DFT results

[RPBE] B diffusion along the Rh Σ5(001) twist GB (fcc) (remark: the same calculation in r2SCAN missed its lab check; may depend on the cell's width): energy difference between interstitial B and the most stable state of B there = 0.00 eV